Computed values

## scission of surface-bound SiFCH3 into surface-bound CH3 and SiF on the Co/Si termination of CoSi(100)
harmonic transition-state theory on r²SCAN+rVV10//rev-vdW-DF2 results
remark: the same calculation in rev-vdW-DF2 missed its lab check on barriers; the slab's lower magnetic state isn't used
log10 of the forward rate constant in s⁻¹ at 200 °C: 3.5
log10 of the forward rate constant in s⁻¹ at 300 °C: 4.9
log10 of the forward rate constant in s⁻¹ at 400 °C: 5.9
log10(k_rev/s⁻¹) at 300 °C, per site at unit coverages: 7.9

## gaseous C6F14⁻, doublet, much stretched, anion of: perfluorohexane
ωB97X-D3(BJ) results
lowest F Hirshfeld atomic charge: -0.47 e
most positive Hirshfeld charge on a single F atom: -0.07 e
lowest C Hirshfeld atomic charge: -0.08 e
most positive Hirshfeld charge on a single C atom: 0.19 e
minimum F atomic spin population (Hirshfeld): 0.00
highest Hirshfeld atomic spin density on any F atom: 0.29

## zincblende Al0.75Sc0.25N with 8.33% B cation substitution, fully relaxed, single Al32Sc12B4N48 SQS
r2SCAN results
remark: not checked against measurements
a lattice parameter: 4.455 Å

## polar orthorhombic HfO2 (Pca2_1, No. 29), N(O), charge 0, spin 1/2, on the O site with 3 Hf at a mean 2.10 Å, about C1 symmetry, nucleus: O with 4 Hf at 2.12 to 2.26 Å, 2.8 Å from the atom with the most spin
DD-PBE0 on HSE06 geometries results
remark: the electron may be partly the host's own
isotropic ¹⁷O hyperfine constant A_iso: -8.41 MHz
b(¹⁷O) in A∥ = a + 2b: -4.18 MHz
¹⁷O nuclear quadrupole coupling e²Qq/h: -1.13 MHz
Voronoi atomic spin population ρ: 0.025 electrons

## Cl-covered Ge(111), reaction SiCl2(g) + Cl* → SiCl3* (insertion in a surface bond) at a surface Ge atom, 1.25 nm² cell
RPBE//r²SCAN+rVV10 results
remark: not checked against measurements
transition-state energy relative to the adsorbed state: 1.02 eV
apparent barrier referenced to separated reactants: 1.18 eV
ΔE‡_rev: 1.55 eV
overall barrier height, largest energy difference between any state and a later, higher one: 1.18 eV

## Si(100)-(2×1), with one H on each dimer atom, band of the antisymmetric C-H stretch of CH2 bonded to C and N (one mode per cell) at the reacting site after the step Si-H* + Hf(NEtMe)4 → Si-Hf(NEtMe)3* + HNEtMe, 1.2 nm² cell
PBEsol results
remark: the product may have lower forms
bond length averaged over the stretching bonds: 1.115 Å

## H2O2 on clean β-Ga2O3(010), adsorbed as the whole molecule, 0.73 per square nanometre
rev-vdW-DF2//r²SCAN+rVV10 results
remark: the surface is metastable, as it has a lower form; at best metastable, as a reacted form is lower in r2SCAN+rVV10
E_ads (negative for stable adsorption): -2.13 eV

## amorphous Ta2O5 with 4.7×10¹⁴ OH/cm², reaction C2H3O2* + H2O → AcOH + OH* at a full inhibitor layer of acetic acid (bound by AcOH + OH* → C2H3O2* + H2O; 3.9 per nm²), surface cell area 1.27 nm², p = 10 Pa
transition-state theory on ωB97M-V//r²SCAN+rVV10 results
remark: r2SCAN+rVV10 missed its lab check on layers' densities and losses; includes a rearrangement of the surface; one patch of a glass that a learned potential made; the reference surface relaxed to a lower form; the slab has a lower form
activation energy for reaction out of the adsorbed state from the Arrhenius equation at 250 °C: 0.22 eV
log10 of the first-order rate constant for reaction of the adsorbed species, in s⁻¹, at 250 °C: 10.5

## YSi (Cmcm), Y-Si divacancy
r²SCAN + transition-state theory with r²SCAN vibrations results
remark: this method missed its lab check on diffusion in compounds; a lower path may exist; uses lower magnetic states in which it wasn't relaxed
base-10 logarithm of the b-axis defect diffusivity in cm²/s at 300 °C: -17.1

## In-Ga-Zn oxide (amorphous, 1:2:1 metal atomic ratio), Ga atom (bonded to 4 O; to 5 O without the defect; 2.16 Å from the defect) at an O vacancy (charge +2; the missing O was bonded to 1 In and 2 Ga; nearest metals In at 1.8 Å, Ga at 1.9 Å, Ga at 2.2 Å, Ga at 3.5 Å and Zn at 3.7 Å)
r2SCAN results
remark: such values missed their lab check; a learned potential made the glass; includes a lasting rearrangement of the glass
C_Q(⁷¹Ga): -11.0 MHz
asymmetry ηQ of the quadrupole coupling tensor: 0.64

## the reaction Mo(PhEt)2* → Mo(cyclo[C(CHCH3)CHCHCHCHCH])(PhEt)* + H* on Mo(110) precovered with 9.1 O per nm², 1.75 nm² cell, PhEt: ethylbenzene
optB88-vdW//rev-vdW-DF2 results
remark: this method puts whole depositions too far uphill; includes a transfer of charge that depends on the cell, and is probably overstated
reaction energy E_rxn, non-interacting separate adsorbates: -1.24 eV

## Ru(0001) surface with a monolayer of hydrogen adsorbed at fcc hollow sites, C atom (bonded to 2 C, and to 2 Ru of the surface) of intact adsorbed 3-hexyne, 0.99 nm⁻² coverage
PBEsol ΔSCF on r²SCAN+rVV10 geometries results
remark: its lab check passed, but had no case like this; at best metastable, as a reacted form is lower; a bond of the surface opens
binding energy of the C 1s photoemission line (zero at the Fermi level, calibrated using one measured line): 283.98 eV

## one Ni atom on free-standing single-layer 1H-MoS2 with a lone substitutional Nb on one Mo position
RPBE on r²SCAN+rVV10 geometries results
remark: the same calculation in r2SCAN+rVV10 missed its lab check
adsorption energy at the most stable site, relative to the isolated atom (positive = bound): 3.09 eV
energy relative to an adatom on the pristine sheet at its deepest site: -0.44 eV

## loss of one Cl atom from adsorbed SiClN(CH3)2 to the surface, forming SiN(CH3)2* and Cl*, on Si-terminated Mo3Si(110)
rev-vdW-DF2 results
length of the breaking Si-Cl bond in the transition state: 2.98 Å
imaginary frequency of the transition state (magnitude, rigid slab): 104 1/cm
net QTAIM charge on the adsorbate in the transition state: -0.40 e
ZPE correction to the forward barrier: -0.04 eV

## copper (111) (clean starting surface, added hydrogen coverage 13.7 nm⁻²), recoil ejection of Cu from the surface, kick along the outward normal to the Cu atom, which has 9 Cu-Cu and 3 Cu-H bonds to the surface and lies 0.79 Å below the highest atom, 0.66 nm² cell at 0 K, one trajectory after a recoil of 5.653 eV
r²SCAN molecular dynamics results
peak magnitude of the restoring force acting on the Cu recoil: 2.40 eV/Å
vertical rise Δz of Cu at maximum force: 2.37 Å
trajectory angle to the surface normal upon detachment of the copper: 1 degrees
lateral kinetic energy of the Cu atom as it clears the surface: 0.00 eV
slab KE as Cu clears the surface: 0.20 eV
largest slab-atom displacement at the moment the ejected Cu comes clear: 0.24 Å

## dehydrated amorphous SiO2 with strained, exposed Si sites and 1.4 free OH/nm², surface Si atom (bonded to 3 O, and to O of the adsorbate; 1.5 Å below the adsorbate-free surface's top heavy atom) beside reacted hexafluoroacetylacetone (enol) (split into C5HF6O2 (on Si) and H (on O)), 0.69 nm⁻² coverage
PBEsol ΔSCF on r²SCAN+rVV10 geometries results
remark: its lab check passed, but had no case like this; one small patch, and a learned potential made the glass; the surface is metastable, as it has a lower form; other products may be lower
silicon 2p3/2 ionisation energy referred to the adsorbate-free surface's vacuum level after calibration against a single measured line: 108.99 eV
Si 2p3/2 chemical shift referenced to the substrate's own Si 2p3/2 line: 0.41 eV

## isolated neutral Ne–Hg diatomic system, Φ = V/VC, with VC the bare-nucleus Coulomb repulsion, lowest electronic state found
scalar-relativistic r²SCAN results
remark: not checked against measurements
Coulomb screening function at an internuclear distance of 0.25 Å: 0.167
Coulomb screening function at an internuclear distance of 0.3 Å: 0.129
Coulomb screening function at an internuclear distance of 0.35 Å: 0.101
Coulomb screening function at an internuclear distance of 0.4 Å: 0.0809
Coulomb screening function at an internuclear distance of 0.45 Å: 0.0655
Coulomb screening function at an internuclear distance of 0.5 Å: 0.0532

## loss of one H atom from adsorbed CH3OH to the surface, forming CH3O* and H*, on Si-terminated TaSi2(10-12)
r²SCAN+rVV10//rev-vdW-DF2 results
remark: the same calculation in rev-vdW-DF2 missed its lab check; the surface itself rearranges
reaction barrier measured from the adsorbed reactant: 0.53 eV
ETS relative to the gas-phase reactant: -0.15 eV

## Se-site Ti in free-standing 1T-PtSe2 single layer
r²SCAN+rVV10 results
remark: the same atoms are lower as another defect; such values missed their lab check
(+/0) level relative to the valence band maximum: -0.19 eV
(+/0) level's depth below the conduction band minimum: 1.76 eV
ε(+1/0) vs. vacuum: -6.14 eV
(0/-) level relative to the valence band maximum: 1.37 eV
(0/-) level's depth below the conduction band minimum: 0.20 eV
ε(0/-1) vs. vacuum: -4.58 eV

## organosilicate glass (SiCOH) with CH3/Si = 1/3 (Si30C10O55H30 model), reaction Si-O + H2 → Si-H + H-O of one molecule with one Si-O bond, post-reaction structure for a 1.61 Å scissile bond chosen as representative, where the attacked silicon had 4 O ligands and the leaving oxygen bound 2 Si at 132° to the bond
r²SCAN+rVV10 results
remark: the glass is a bond-switching model
Bader charge on the attacked Si atom: 3.12 e
Bader charge on the leaving O atom: -1.48 e
QTAIM charge of the molecule's attacking H atom: -0.65 e
Bader charge of the transferred hydrogen: 0.66 e

## bare Mo(110) versus amorphous TiO2 with 4.1 OH per nm², initial uptake of MoCl5 after the inhibitor butanal (100 Pa; a full layer wherever it stays), precursor at 10 Pa
transition-state theory on rev-vdW-DF2//r²SCAN+rVV10 (no better than guessing on published processes) results
remark: this method missed its lab check on sticking probabilities; first steps on ideal surfaces, not a film's selectivity; one patch of a glass that a learned potential made; this approach missed its lab check on selectivity; uptake on Mo(110) is rough; uptake on TiO2 is rough
log10(R_Mo(110)/R_TiO2) for uptake at 250 °C: -6.2

## V_O in amorphous In-Zn-O (In:Zn = 1:1 at. ratio), Δμ = 0 relative to ½O2, EF = CBM, sample 4 with 162 atoms
r2SCAN results
remark: a learned potential made the glass; not checked against measurements
formation plus migration energy for long-range diffusion, from the lowest-energy site, charge state +2: 2.66 eV

## HfSiO4 (I41/amd), vacancy of Si, charge +1, spin 3/2, about Cs symmetry, nucleus: O with 1 Si at 1.63 Å and 2 Hf at 2.15 to 2.31 Å, 2.19 Å from the atom with the most spin
r²SCAN on HSE06 geometries results
remark: this charge is never the stable one; a lower, rearranged state exists; the state is in doubt; the ground state is unsure
Voronoi atomic spin population ρ: 0.109 electrons

## bare TiN(100) surface, etch step *NH2 + *NH → *N + NH3(g) (NH3 forming from NH2 and a neighbouring NH; once the site has reacted with 3 HCl), lateral cell area of 1.16 nm²
rev-vdW-DF2//r²SCAN+rVV10 results
remark: not checked against measurements; its electronic state is in doubt
E_des of the gaseous product: 1.24 eV